## HfZrO4(101) [P-1] [baddeleyite (-101)] on a CaGeN2(100) [I-42d] substrate
r2SCAN+rVV10 with HSE06 band edges results
band offset VBM(film) − VBM(substrate): -2.24 eV
band offset CBM(film) − CBM(substrate): -0.88 eV